Simulation summary

HSE06 predicts that Ba3GaS4Br (Pnma) has a calculated energy gap of 4.07 eV.

r²SCAN gives Sr2PtGa4Sn2 (I4/mmm) a DOS at the Fermi level (SOC included) of 0.30 per eV per atom.